Within DFT-PBEsol, Ge₂CSi₃N₈ (#6) is found to have a direction-averaged hole mass m_h (harmonic mean) of 1.169 m0.
A sheet of Hg3B2O6 (R-3c) (2 layers) was studied in PBE+D3(BJ) (remark: doubtful), where its direction-averaged hole mass m_h (harmonic mean) equals 3.930 m0.
ordered Na₀.₅Li₀.₅TaO₃ (#146) was studied in DFT-PBE, where its direction-averaged hole mass m_h (harmonic mean) equals 2.646 m0.
Within DFT-PBE, beta-Sn₃N₄ (#176) (remark: doubtful) is found to have a direction-averaged hole mass m_h (harmonic mean) of 3.315 m0.